DFT results

When Ca2RuRhO6(110) surface (C2/m, no. 12) (8.9 Å slab) is calculated with HSE (remark: doubtful), the calculated E_gap is 0.6 eV.

We ran r²SCAN on neutral interstitial O (O_i) in ZrTiMo2Si4 (Pmm2, no. 25) (supercell size: 32 atoms) and found that its greatest distance moved by any host atom is 0.483 Å.

When HgZnS2 (Pmn21) is calculated with GGA-PBEsol, the electron band mass is 0.07 mₑ.

When MgScCu2Ga2 (P-3m1, no. 164) is calculated with PET-OMat-S (machine-learned potential), the lowest zone-center optical phonon frequency (negative if imaginary) is 66.03 cm⁻¹.

When Ge substituting for As (GeAs) (site 3 of 3) in Sc6PAs5 (C2/m, no. 12) (substituted fraction x = 1/20) is calculated with HSE, the density of states N(E) averaged over approximately EF ± 0.4 eV is 0.108 states/eV per atom.

We ran rVV10 on CdSn3At8 (Pm, no. 6) and found that its bulk modulus B is 18 GPa.

When Fe3Co3Ni4 (P3m1, no. 156) is calculated with GGA-PBEsol, the unit-cell parameter a is 2.460 Å and the length of lattice vector c is 20.21 Å.

We ran HSE on the (11-20) surface of Cs2PtF6 (P-3m1) (9.3 Å film) and found that its mean nearest-neighbour distance is 2.172 Å, its extent of the slab's atomic coordinates along the surface normal is 8.874 Å and its minimum atomic pair distance r_min is 1.919 Å.

We ran r²SCAN on ZrAg4(001) surface (Immm, no. 71) (21.8 Å slab) and found that its mean nearest-neighbour distance is 2.874 Å, its extent of the slab's atomic coordinates along the surface normal is 20.48 Å and its minimum atomic pair distance r_min is 2.848 Å.

We ran DFT-LDA on Ti3Mn3Cr2 (R-3m, no. 166) and found that its density of states N(E) averaged over approximately EF ± 0.4 eV is 0.982 states/eV per atom.

When V3Al(110) surface (P4/mmm, no. 123) (8.6 Å slab) is calculated with HSE, the density of states N(E) averaged over approximately EF ± 0.2 eV is 0.705 states/eV per atom.

We ran GGA-PBEsol on PbCdSn2Te4(010) surface (C2/m, no. 12) (8.8 Å slab) and found that its calculated E_gap is 0.3 eV.

We ran HSE on Pb2ClF5 (I4mm, no. 107) (remark: doubtful: the cell and its end members may not have kept one structure) and found that its ΔE_mix vs. Fm-3m PbF3 and Fm-3m PbCl3 is -3.215 meV per atom.

When a neutral missing Mo atom (VMo) (site 4 of 4) in TaMo4N5 (Amm2, no. 38) (supercell size: 50 atoms) is calculated with HSEsol, the density of states N(E) averaged over approximately EF ± 0.4 eV is 0.350 states/eV per atom.

We ran MACE-MPA-0 (machine-learned potential) on InSbO3 (R3m, no. 160) and found that its c44 is 8.72 GPa, its isotropic Poisson ratio (VRH) is 0.389, its isotropic aggregate VP is 3.834 km s⁻¹, its vt (polycrystal) is 1.636 km s⁻¹ and its elastic Debye temperature θD is 216.0 K.

We ran HSE on Sr3In4Ga2(010) surface (C2/m, no. 12) (4.9 Å slab) (remark: doubtful: it includes the strain energy of another functional's geometry) and found that its surface energy per unit area is 0.7 J/m^2.